crystal; space group; system; experiment; method; result
tetragonal AgGa2Se4; P-42m; manganese on the silver site (Mn_Ag), 1 in 4; -; DFT (r2SCAN); "D(E) averaged from about 0.4 eV below to about 0.4 eV above EF 0.374 states/eV per atom; electron spin polarization in an energy window around EF 16.07 %; net spin magnetic moment per cell 3.811 μB; highest spin magnetic moment among all atomic sites 4.305 μB"
trigonal MoRhCo2(11-20) surface; P3m1; 4.0 Å film; -; hybrid DFT (HSE06); computed band gap 0.0 eV
21R-SiC; R3m; -; band gap 2.86 eV (21R, exciton energy gap, at 4.2 or 6 K); DFT (r2SCAN); "computed widest DOS gap near the Fermi level EF 2.212 eV; computed energy gap between occupied and unoccupied states 2.212 eV"
hexagonal CuTiGe(11-20) surface; P6_3mc; 6.1 Å film; -; WC; electron work function 4.4 eV